Computed values

When substitutional vanadium on an copper site in a-Cu50Ta50 (mean of the per-site values) is calculated with PBEsol on r²SCAN geometries (remark: the same calculation in r2SCAN missed its lab check; a learned potential made the glass; only 1 site gave a value; sites were chosen for an easy hop of the host's atom), the vacancy-assisted diffusion activation energy measured from the Cu self-diffusion value (difference of migration barriers, less the binding to the vacancy) is 0.04 eV.